Computed values

formula	space group	system	theory	remark	result
gaseous SeMe(iPr)	-	-	PBE0-D3(BJ)	-	dipole moment μ 1.58 D; HOMO eigenvalue -5.96 eV; calculated H-L gap 5.75 eV; zero-point energy (ZPE) 344.6 kJ/mol; molar entropy under standard conditions of pressure, 298 K 365 J/(mol K); strongest IR band position (harmonic) 3038 cm⁻¹
acac* + CH₃OH* → Hacac* + CH₃O* on Ru(101̄1)	-	Hacac: acetylacetone (enol), acac: acetylacetonate	harmonic transition-state theory on r2SCAN+rVV10//rev-vdW-DF2	the same calculation in rev-vdW-DF2 missed its lab check on barriers	log10 k_fwd (s⁻¹ per site, unit coverages) at 200 °C 7.0; log10 k_fwd (s⁻¹ per site, unit coverages) at 300 °C 7.9; log10 k_fwd (s⁻¹ per site, unit coverages) at 400 °C 8.6; lg(k_rev/s⁻¹) at 300 °C, site-normalised, unit coverages 8.1
otherwise H-covered Si(001)-2×1	-	reaction SiCl4(g) → SiCl3* + Cl* (dissociative adsorption; SiCl3 goes to the Ge atom and Cl to the Si atom) at the two atoms of one dimer (bare Si and bare Ge), 2.36 nm² cell	transition-state theory on HSE06-D3(BJ)//r2SCAN+rVV10	r2SCAN+rVV10 missed its lab check on barriers	common logarithm of the barrier-crossing frequency per free site, in s⁻¹, from the gas at 1 Torr and 400 °C 2.4; common logarithm of the barrier-crossing frequency per free site, in s⁻¹, from the gas at 1 Torr and 600 °C 2.3; common logarithm of the barrier-crossing frequency per free site, in s⁻¹, from the gas at 1 Torr and 800 °C 2.2; common logarithm of the barrier-crossing frequency per free site, in s⁻¹, from the gas at 1 Torr and 1000 °C 2.2; log10 of the rate coefficient in s⁻¹ for crossing the barrier out of the adsorbed state at 400 °C 9.3; log10 of the rate coefficient in s⁻¹ for crossing the barrier out of the adsorbed state at 600 °C 9.9
the gas-phase dissociative electron attachment e⁻ + PH2(iPr) → PH2 + iPr⁻	-	-	PBE0-D3(BJ)//ωB97X-D3(BJ)	not checked against measurements	reaction threshold energy from thermochemistry at 0 K 3.11 eV
gas-phase reaction Zr(NHiPr)(NMe2)3 → Zr(NH2)(NMe2)3 + propene	-	-	PBE0-D3(BJ)	not checked against measurements	ΔH_298K for the reaction 80.6 kJ/mol; ΔS(298 K, 1 bar) for the reaction 199 J/(mol K)
dissociative (e,2e) reaction of gas-phase ZnCl(NC₄H₈) leading to neutral ZnCl and structurally rearranged NC₄H₈⁺	-	ligand: pyrrolidino	B2GP-PLYP-D3(BJ)//ωB97X-D3(BJ)	not checked against measurements	reaction threshold energy from thermochemistry at 0 K 8.02 eV
Rh	No. 225	stretched along [111] with all other stress components relaxed to a constant 2 GPa hydrostatic tension, stress and strain in excess of their hydrostatic values	DFT (r2SCAN)	run without spin, though a magnetic state lies lower at the highest stress; past the first instability in r2SCAN	true tensile stress at 10% strain 30.9 GPa; true tensile stress at 12.5% strain 34.3 GPa; true tensile stress at 15% strain 36.3 GPa; true tensile stress at 17.5% strain 37.5 GPa; true tensile stress at 20% strain 38.0 GPa; true tensile stress at 22.5% strain 37.8 GPa
the reaction SiHOC(CH3)(CHC(CH3)(O))* → SiOC(CH3)(CHC(CH3)(O))* + H* on Si-terminated CoSi2(111)	-	-	RPBE//rev-vdW-DF2	not checked against measurements	surface reaction energy ΔE, each adsorbate in its own cell -0.45 eV
ordered In₀.₁₂₅Al₀.₈₇₅N	No. 8	Ag at an interstitial site, ordered alloy	hybrid DFT (HSE06)	a lower state may be missing; a charge may not be stable; a further charge may be stable; this method missed its lab check	highest stable charge state 2 e; lowest thermodynamically stable charge state -1 e
gaseous Y(vinyl)Cl2	-	name: dichloro(vinyl)yttrium	binary-encounter-Bethe (BEB) theory on Hartree-Fock orbitals with an ωB97M-V threshold	not checked against measurements; Hartree-Fock's electronic state may differ from DFT's	total electron impact ionisation cross-section at 70 eV 15.0 Å²; total electron impact ionisation cross-section at 100 eV 14.4 Å²; total electron impact ionisation cross-section at 200 eV 11.2 Å²; total electron impact ionisation cross-section at 500 eV 6.49 Å²; total electron impact ionisation cross-section at 1000 eV 3.91 Å²
bare C54 TiSi₂(001) surface	-	reaction HfCl4 → HfCl3* + Cl* at a full inhibitor layer of acetylacetone (enol) (bound by Hacac → C5H7O2* + H*; 2.6 per nm²), less one molecule per cell,, surface cell area 1.57 nm²	rev-vdW-DF2//r2SCAN+rVV10	not checked against measurements; the slab has a lower form	reaction energy from the separated reactants to the adsorbed products -2.56 eV
gaseous RuF2	-	name: ruthenium difluoride	ωB97M-V without VV10//ωB97X-D3(BJ)	not checked against measurements	isotropic static electronic polarizability 4.79 Å^3
reaction of adsorbed AlI with adsorbed H to form adsorbed Al and adsorbed HI on Al-terminated Al₃Ti(110)	-	-	r2SCAN+rVV10//rev-vdW-DF2	this method puts whole depositions too far uphill	surface reaction energy ΔE, each adsorbate in its own cell 1.75 eV
gas-phase ligand exchange Al(CH3CH(CH3)O)(CH3)2 + Zn(C2H5)2 → Al(C2H5)(CH3)2 + Zn(CH3CH(CH3)O)(C2H5)	-	-	collision-limit rate theory on ωB97M-V//ωB97X-D3(BJ)	not checked against measurements; no saddle was found, and the real rate may be far lower	base-10 logarithm of an upper bound on the probability of reaction per collision (100 °C, high-pressure limit) -10.8; base-10 logarithm of an upper bound on the probability of reaction per collision (200 °C, high-pressure limit) -8.4; base-10 logarithm of an upper bound on the probability of reaction per collision (300 °C, high-pressure limit) -6.9; base-10 logarithm of an upper bound on the probability of reaction per collision (400 °C, high-pressure limit) -5.9
P at the coincidence interface of Cu(111) with bcc Ta(110)	-	substituting on the most compressed Cu site, one solute atom per 0.78 nm², matched at 14:10 surface cells, rotated by 10.2°, Ta strained by 3.1% and -2.7%	DFT (r2SCAN)	not checked against measurements; an idealized interface, with no sites tried inside the Ta	segregation energy relative to a substitutional site in bulk Cu (negative = favorable segregation) -0.09 eV
fcc polycrystalline Au interconnect with a 1 nm dielectric liner	-	aspect ratio of 2, T = 295 K, totally diffuse walls, grain length matching line width	PBEsol + SOC + a Boltzmann-Landauer line model	not checked against measurements; some of the line model's inputs missed their lab checks; the grain boundaries' resistance may not be converged; the grain boundaries' resistance may depend on the cell	unit-length resistance of the line at a trench width of 8 nm 1870 Ω/μm; unit-length resistance of the line at a trench width of 10 nm 887 Ω/μm; unit-length resistance of the line at a trench width of 15 nm 251 Ω/μm; unit-length resistance of the line at a trench width of 20 nm 109 Ω/μm; unit-length resistance of the line at a trench width of 50 nm 9.60 Ω/μm; unit-length resistance of the line at a trench width of 12 nm 496 Ω/μm
amorphous InGaZnO4 with 6.9 OH per nm²	-	adsorbed product of the step O-H* + O-Si(SiCl3)Cl2* → (O)2Si(SiCl3)Cl* + HCl (earlier: Si2Cl6 binds at O-H and loses Cl as HCl; SiCl3 = trichlorosilyl), coverage 0.86 per nm²	r2SCAN on r2SCAN+rVV10 geometries	one small patch, and a learned potential made the glass; the surface is metastable, as it has a lower form; the product may have lower forms	adsorbate-induced vacuum level shift relative to the adsorbate-free surface 0.28 eV
gas-phase protolysis Ru(C2H5)Cp(CO)2 + HN(CH3)2 → Ru(N(CH3)2)Cp(CO)2 + C2H6	-	-	r2SCAN-D4//ωB97X-D3(BJ)	the same calculation in ωB97M-V missed its lab check on activation energies	activation enthalpy at 298 K relative to the separated reactants on the singlet surface 193.1 kJ/mol
a-InGaZnO (In:Ga:Zn = 5:1:3)	-	In atom (bonded to 6 O at 2.06 to 2.37 Å), quenched sample no. 3, free of defects	DFT (r2SCAN)	such values missed their lab check, which had only other elements; a learned potential made the glass	¹¹⁵In quadrupolar coupling constant C_Q 241 MHz; electric-field-gradient (EFG) asymmetry η 0.57
elementary step CH₂C(C)N* → CH₂CC* + N* on Si-terminated MoSi₂(101̄1) (hexagonal phase)	-	-	RPBE//rev-vdW-DF2	not checked against measurements	surface reaction energy ΔE, each adsorbate in its own cell 0.59 eV
La-substituted wurtzite Zn₀.₆₇Mg₀.₃₃O (cation-site fraction 8.33%) with compensating cation vacancies (cation-site fraction 4.17%)	-	σ = 0, monodomain, single SQS configuration, Zn₂₆Mg₁₆La₄O₄₈	r2SCAN+rVV10	not checked against measurements	piezoelectric coefficient e33 1.50 C/m2; piezoelectric coefficient e31 -0.67 C/m2; piezoelectric coefficient e15 -0.87 C/m2; piezoelectric modulus e31,f of a laterally clamped film -1.51 C/m2
normal spinel MgAl₂O₄	-	Ge replacing Al, using elemental reference phases for the atomic chemical potentials	r2SCAN with HSE06 band edges	not checked against measurements	defect formation energy at mid-gap 4.28 eV; favoured charge state with the Fermi energy at the middle of the band gap 1 e
gas-phase reaction Pt(mmp)2 → Pt(mmp) + mmp	-	mmp: 1-methoxy-2-methyl-2-propoxo	a collision-limit estimate on ωB97M-V//PBE0-D3(BJ)	not checked against measurements	log10 of the upper-bound first-order rate constant (s⁻¹) in the high-pressure limit at 200 °C -22.5; log10 of the upper-bound first-order rate constant (s⁻¹) in the high-pressure limit at 300 °C -14.6; log10 of the upper-bound first-order rate constant (s⁻¹) in the high-pressure limit at 400 °C -9.1
diamond cubic Si	No. 227	substitutional O impurity, uncharged defect, oxygen relaxed away from the ideal site, effectively an interstitial with an adjacent vacancy	hybrid DFT (HSE06)	from a small supercell, whose images affect the defect strongly	on-site IFC of O (softest axis) 2.8 eV/Å²; intermediate principal on-site spring constant k_mid of oxygen 5.5 eV/Å²; O self-force constant along the stiffest principal axis 35.0 eV/Å²
amorphous Ga-Zn oxide (Ga:Zn = 2:1)	-	Ga atom (bonded to 4 O; 2.64 Å from the defect) at interstitial H (charge +1; as a hydroxyl; nearest metals Ga at 2.2 Å, Ga at 2.3 Å, Ga at 2.6 Å, Ga at 2.8 Å and Ga at 3.4 Å)	DFT (r2SCAN)	not checked against measurements; a learned potential made the glass; without the cell's charged background, about 0.2 eV higher per unit of positive charge; with the core hole its sign may differ	Ga 1s XPS binding energy shift (initial-state approximation) referenced to the mean of all Ga sites in the defect-free film -0.36 eV; initial-state Ga 1s core-level shift (CLS) from the same atom's binding energy in the pristine structure -0.01 eV
surface decomposition of SiHF* to SiH* + F* on the Si termination of Mo₃Si(110)	-	-	harmonic transition-state theory on RPBE//rev-vdW-DF2	-	log10(k_f/s⁻¹) at 200 °C 5.2; log10(k_f/s⁻¹) at 300 °C 6.5; log10(k_f/s⁻¹) at 400 °C 7.5; lg(k_rev/s⁻¹) at 300 °C, site-normalised, unit coverages 7.3
amorphous In2O3	-	O atom (of those within 4 Å) whose 1s level changes most at an O vacancy holding two H (charge 0)	HSE06 ΔSCF on r2SCAN geometries	not checked against measurements; a learned potential made the glass; some sites aren't minima in HSE06; some sites include a lasting rearrangement of the glass	O 1s XPS binding-energy shift from the element's mean in the defect-free film (4-site average) -0.07 eV; minimum ΔE_B(O 1s) over 4 sites, referenced to the mean for O in the defect-free film -0.35 eV; shift in O 1s core-electron binding energy (ΔCEBE) from the O average of the film without defects, maximum of 4 sites 0.25 eV; 1σ spread of the O 1s core-level binding-energy shift over 4 sites 0.25 eV
the second transition state in the aqueous cleavage of the Si-O bond of Si(CH3)(OH)2-OSiH3 (a cluster model of a low-k organosilicate) by H2SO4	-	3 further explicit waters, etchant at 1 mol/L, its parts already together, associative path; at this point: Si-O breaks and H transfer	ωB97M-V/SMD//B3LYP-D4	-	Wiberg bond order (WBO) of the silicon–oxygen bond to the leaving group 0.45; IAO atomic charge at the Si centre 1.76 e; IAO charge on the leaving O -0.92 e
polar orthorhombic (Pca21) ZrO2 with La on 6.25% of the cation sites, compensating vacancies on 1.56% of the O sites and uncompensated vacancies on 1.56% of the O sites	-	stress-free, one quasi-random Zr30La2O62 cell, single domain, axis 1 the long one and 3 along the polarization as counted from fluorite	hybrid DFT (HSE06)	not checked against measurements	piezoelectric coefficient e33 -1.53 C/m2; piezoelectric coefficient e31 -1.97 C/m2; piezoelectric coefficient e32 -1.88 C/m2; piezoelectric coefficient e15 -0.38 C/m2; piezoelectric coefficient e24 0.57 C/m2
bimolecular gas-phase exchange TaF₅ + SiH₂I₂ → TaF₄I + SiH₂FI	-	-	PW6B95-D3(BJ)//ωB97X-D3(BJ)	not checked against measurements	298 K reaction enthalpy -8.2 kJ/mol
(0001)-oriented α-Al₂O₃ with a hydroxylated surface (15.3 bridging OH sites/nm²)	-	band of the antisymmetric Al-O stretch of OH bonded to two Al (mixed with the skeletal bend at Al bonded to six O; bend of OH bonded to two Al; one mode per cell) at the reacting site after the step O-H* + O-HfCl3* → (O)2HfCl2* + HCl (earlier: HfCl4 binds at O-H and loses Cl as HCl), 1.4 nm² surface cell	rev-vdW-DF2	such values missed their lab check in r2SCAN+rVV10; the product may have lower forms; less sure, as it couples to atoms that were held	band position (harmonic approximation) 605 cm⁻¹
aqueous conversion of [In(SO3)(H2O)5]⁺ (pentagonal bipyramidal, singlet, ligand bound by 2 O) to [In(HSO3)(OH)(H2O)4]⁺ (octahedral, singlet, ligand bound by 1 O, protonated at O)	-	balanced by liquid water; ligand, in any protonation state: sulfite	LC-ωPBE-D3(BJ)/SMD//B3LYP-D4 with no outer waters	not checked against measurements	standard Gibbs energy change at 25 °C 11.9 kJ/mol